formula & space group & system & theory & result \\
\hline
rhombohedral InCsBr2 & R-3m & +1.5% biaxial strain parallel to (0001) & mBEEF & energy relative to the unstrained cell 0.892 meV/atom; mean in-plane stress, positive in tension 0.253 GPa \\
ceria (CeO2) & Fm-3m & +1.5% biaxial strain in the (111) plane & PET-OMat-S+D3(BJ) (machine-learned potential) & energy relative to the unstrained cell 4.055 meV/atom; mean in-plane stress, positive in tension 3.148 GPa \\
rhombohedral Zn3Hg2SSe4 & R3m & +1.2% biaxial strain parallel to (11-20) & DFT (r2SCAN) & energy relative to the unstrained cell 2.286 meV/atom; mean in-plane stress, positive in tension 1.237 GPa \\
CuAlGaS3Br & Cm & +1.5% shear strain between [001] and [010] & PET-MAD-S 1.6 (machine-learned potential) & energy relative to the unstrained cell 0.384 meV/atom; shear stress 0.387 GPa \\
α-PbO2-type GeO2 & Pbcn & shear strain of +4.5% between the [010] and [100] directions & DFT (r2SCAN) & energy relative to the unstrained cell 10.22 meV/atom; shear stress 7.917 GPa \\
rhombohedral CdPb3S2Se2 & R3m & shear strain of +1.2% between the [11-20] and [1-100] directions & DFT (PBEsol) & energy relative to the unstrained cell 0.251 meV/atom; shear stress 0.264 GPa \\
trigonal Si7Ge9 & P3m1 & under uniaxial strain of +2.4% in the [0001] direction & Tersoff (force field) & energy relative to the unstrained cell 6.065 meV/atom; uniaxial stress, positive in tension 3.751 GPa \\
L12 TaCo3 & Pm-3m & +1.5% biaxial strain in the (001) plane & EAM (force field) & energy relative to the unstrained cell 3.716 meV/atom; mean in-plane stress, positive in tension 3.110 GPa \\
orthorhombic Al2AgCuCo4 & Cmmm & +1.5% biaxial strain parallel to (001) & PET-OMat-S (machine-learned potential) & energy relative to the unstrained cell 3.338 meV/atom; mean in-plane stress, positive in tension 2.903 GPa \\
SnGe5Si2 & Cmm2 & +4.5% biaxial strain in the (001) plane, other dimensions held & PET-OMat-S (machine-learned potential) & energy relative to the unstrained cell 37.59 meV/atom; mean in-plane stress, positive in tension 4.953 GPa \\
ferroelectric NbLiO3 & R3c & shear strain of +2.4% between the [0001] and [1-100] directions & MACE-MPA-0 (machine-learned potential) & energy relative to the unstrained cell 0.673 meV/atom; shear stress 0.811 GPa \\
Sc2RuPt & P4/mmm & +3% biaxial strain in the (100) plane, other dimensions held & DFT (PBEsol) & energy relative to the unstrained cell 32.46 meV/atom; mean in-plane stress, positive in tension 9.829 GPa \\